DFT results

C2H5NO2 (P21), at 4 GPa by revM06 (remark: doubtful: it includes the strain energy of another functional's geometry) => enthalpy with the P31 phase taken as zero 1.23 meV per atom